Q: What does WC give for HfAgSn2 [P4/mmm]?
A: The D(E) averaged from about 0.2 eV below to about 0.2 eV above EF is 0.464 states/eV per atom and the Fermi velocity averaged over the Fermi surface is 5.618 10⁵ m/s.

Q: What does HSE06 give for AlOsMoLi [F-43m] ((001) plane strained biaxially by +1.2%) (remark: without LO-TO splitting)?
A: The ω_max(Γ) is 481 cm-1.

Task: estimate the AM05 result for NiMnCo2B2 [Fmm2] (shear strain of +1.5% between the [001] and [100] directions).
Answer: magnetization M 0.8 μB/atom

Task: estimate the BEEF-vdW result for ScBa2O3Cl [P4/nmm].
Answer: enthalpy of formation -3.1 eV per atom

Q: What does PBEsol give for ordered Hf0.5Zr0.5O2 [Cmmm] (at p = 9 GPa) (remark: without LO-TO splitting)?
A: The ω_max(Γ) is 830 cm-1.

Q: What does HSE06 give for SnCa2Te2Se [C2/m]?
A: The ρ is 4.790 g/cc, the average nearest-neighbor distance ⟨dNN⟩ is 3.084 Å, the length of lattice vector a is 23.05 Å, the b-axis length is 4.424 Å, the c lattice constant is 7.687 Å and the angle β between the conventional lattice vectors a and c is 109.4 °.

Task: estimate the HSE06 result for NiPt5 [P4/mmm] (remark: doubtful).
Answer: magnetization M 0.6 μB/atom

Task: estimate the TPSS result for Ni2ZrZn [P4/mmm].
Answer: average volume per atom 14 A^3/atom

Q: What does r2SCAN give for Cu6Te3Se [R3]?
A: The enthalpy of formation is -0.1 eV per atom.

Q: What does OFR2 give for In2Ti2N [R-3m]?
A: The D(E) averaged from about 0.2 eV below to about 0.2 eV above EF is 0.541 states/eV per atom.

Task: estimate the LDA result for Y4Al2O [I4/mmm].
Answer: average volume per atom 23 A^3/atom

Q: What does r2SCAN give for ZnNiLu2 [Fm-3m] (remark: doubtful: two programs disagree under PBEsol)?
A: The resistivity ρ at 300 K is 21 uOhm cm.

Task: estimate the PET-OMat-S (machine-learned potential) result for ordered Hg0.25Zn0.5Cd0.25S0.25Se0.75 [Cm] (+1.5% (001) biaxial strain, out-of-plane dimension fixed) (remark: without LO-TO splitting).
Answer: ω_max(Γ) 242 cm-1

Task: estimate the PET-OMAD-S (machine-learned potential) result for WGeSi [I4mm].
Answer: K0 200 GPa

Q: What does PBEsol give for ordered LiGaSe0.5Te1.5 [C2]?
A: The mean Li-site bond distance (CN = 4) is 2.681 Å.

Q: What does r2SCAN give for CoRhMo2 [Pmmm] (+3.6% [001] uniaxial strain) (remark: doubtful)?
A: The elastic strain energy is 21.98 meV/atom.